Calculated properties

Calculations on Au incorporated on the In sublattice in CuAl2-type AgIn2 (1 in 16) with DFT-r2SCAN yield an average of the 15 shortest interatomic distances from the doping site of 3.359 Å and a change in cell volume per atom of -0.904 %.